Computed values

compound, space group, theory, result
tetragonal CoMgLa₂Sb, "P4/mmm, no. 123", r2SCAN+rVV10, interband contribution to ε_2 at 3 eV 14; interband contribution to ε_2 at 5 eV 8.2
tetragonal ZnAu₂MgSr, "I4̄m2, no. 119", DFT-r2SCAN, interband contribution to ε_2 at 0.5 eV 57; interband contribution to ε_2 at 0.75 eV 50; interband contribution to ε_2 at 1 eV 54; interband contribution to ε_2 at 1.25 eV 29; interband contribution to ε_2 at 1.5 eV 22; interband contribution to ε_2 at 2 eV 8.5
orthorhombic Al₆Cu₆Sc, "Immm, no. 71", DFT-r2SCAN, interband contribution to ε_2 at 0.5 eV 66; interband contribution to ε_2 at 0.75 eV 43; interband contribution to ε_2 at 1 eV 29; interband contribution to ε_2 at 1.25 eV 30; interband contribution to ε_2 at 1.5 eV 26; interband contribution to ε_2 at 2 eV 20
LuAgSn, P63mc, DFT-r2SCAN, interband contribution to ε_2 at 3 eV 14; interband contribution to ε_2 at 5 eV 7.4
rhombohedral SnPtPdBa, "R3m, no. 160", DFT-r2SCAN, interband contribution to ε_2 at 3 eV 5.5; interband contribution to ε_2 at 5 eV 4.3
tetragonal CrMoTa₂, "P4/mmm, no. 123", DFT-r2SCAN, interband contribution to ε_2 at 3 eV 23; interband contribution to ε_2 at 5 eV 16
tetragonal Sn₂Ni₇GeAs₂, "I4/mmm, no. 139", DFT-r2SCAN, interband contribution to ε_2 at 0.5 eV 58; interband contribution to ε_2 at 0.75 eV 71; interband contribution to ε_2 at 1 eV 49; interband contribution to ε_2 at 1.25 eV 50; interband contribution to ε_2 at 1.5 eV 34; interband contribution to ε_2 at 2 eV 23
cubic ZnIrRuV, "F4̄3m, no. 216", DFT-r2SCAN, interband contribution to ε_2 at 0.5 eV 1.8; interband contribution to ε_2 at 0.75 eV 14; interband contribution to ε_2 at 1 eV 16; interband contribution to ε_2 at 1.25 eV 27; interband contribution to ε_2 at 1.5 eV 42; interband contribution to ε_2 at 2 eV 53
tetragonal Au₄Ag₃Ge, "I4/mmm, no. 139", DFT-r2SCAN, interband contribution to ε_2 at 3 eV 7.5; interband contribution to ε_2 at 5 eV 4.9
orthorhombic Rh₇La₃P₂, "Cmmm, no. 65", DFT-r2SCAN, interband contribution to ε_2 at 0.5 eV 56; interband contribution to ε_2 at 0.75 eV 31; interband contribution to ε_2 at 1 eV 27; interband contribution to ε_2 at 1.25 eV 33; interband contribution to ε_2 at 1.5 eV 32; interband contribution to ε_2 at 2 eV 25
CoNi2Sb6, P-31m, DFT-r2SCAN, interband contribution to ε_2 at 3 eV 21; interband contribution to ε_2 at 5 eV 6.0
hexagonal Cu₃Ba, "P6₃/mmc, no. 194", DFT-r2SCAN, interband contribution to ε_2 at 0.5 eV 90; interband contribution to ε_2 at 0.75 eV 58; interband contribution to ε_2 at 1 eV 28; interband contribution to ε_2 at 1.25 eV 19; interband contribution to ε_2 at 1.5 eV 15; interband contribution to ε_2 at 2 eV 7.9
CuNiTe2, P-4m2, r2SCAN+rVV10, interband contribution to ε_2 at 0.5 eV 43; interband contribution to ε_2 at 0.75 eV 29; interband contribution to ε_2 at 1 eV 25; interband contribution to ε_2 at 1.25 eV 16; interband contribution to ε_2 at 1.5 eV 11; interband contribution to ε_2 at 2 eV 4.9
cubic MoWVTa, "F4̄3m, no. 216", DFT-r2SCAN, interband contribution to ε_2 at 3 eV 20; interband contribution to ε_2 at 5 eV 18
cubic CdCoDy₄, "F4̄3m, no. 216", DFT-r2SCAN, interband contribution to ε_2 at 0.5 eV 77; interband contribution to ε_2 at 0.75 eV 49; interband contribution to ε_2 at 1 eV 41; interband contribution to ε_2 at 1.25 eV 34; interband contribution to ε_2 at 1.5 eV 25; interband contribution to ε_2 at 2 eV 19
A15 IrTi₃, -, DFT-r2SCAN, interband contribution to ε_2 at 3 eV 11; interband contribution to ε_2 at 5 eV 10
tetragonal AgPt₂Zr, "P4/mmm, no. 123", DFT-r2SCAN, interband contribution to ε_2 at 0.5 eV 6.8; interband contribution to ε_2 at 0.75 eV 6.5; interband contribution to ε_2 at 1 eV 11; interband contribution to ε_2 at 1.25 eV 16; interband contribution to ε_2 at 1.5 eV 16; interband contribution to ε_2 at 2 eV 20
rhombohedral PdRhZr₆, "R3̄, no. 148", DFT-r2SCAN, interband contribution to ε_2 at 0.5 eV 105; interband contribution to ε_2 at 0.75 eV 68; interband contribution to ε_2 at 1 eV 51; interband contribution to ε_2 at 1.25 eV 43; interband contribution to ε_2 at 1.5 eV 36; interband contribution to ε_2 at 2 eV 27
AuSnF, C2, DFT-r2SCAN, interband contribution to ε_2 at 3 eV 9.7; interband contribution to ε_2 at 5 eV 3.9
YScIn, I4mm, DFT-r2SCAN, interband contribution to ε_2 at 0.5 eV 19; interband contribution to ε_2 at 0.75 eV 44; interband contribution to ε_2 at 1 eV 28; interband contribution to ε_2 at 1.25 eV 29; interband contribution to ε_2 at 1.5 eV 22; interband contribution to ε_2 at 2 eV 16
orthorhombic Zn₂Hf₂Sc, "Cmcm, no. 63", DFT-r2SCAN, interband contribution to ε_2 at 0.5 eV 48; interband contribution to ε_2 at 0.75 eV 36; interband contribution to ε_2 at 1 eV 34; interband contribution to ε_2 at 1.25 eV 32; interband contribution to ε_2 at 1.5 eV 27; interband contribution to ε_2 at 2 eV 23
La2YRu, Pnma, DFT-r2SCAN, interband contribution to ε_2 at 3 eV 15; interband contribution to ε_2 at 5 eV 5.4
hexagonal Al₆Y₂La, "P6/mmm, no. 191", DFT-r2SCAN, interband contribution to ε_2 at 3 eV 16; interband contribution to ε_2 at 5 eV 7.9
Zr3NbRh2, P4/mmm, DFT-r2SCAN, interband contribution to ε_2 at 0.5 eV 88; interband contribution to ε_2 at 0.75 eV 64; interband contribution to ε_2 at 1 eV 53; interband contribution to ε_2 at 1.25 eV 40; interband contribution to ε_2 at 1.5 eV 30; interband contribution to ε_2 at 2 eV 20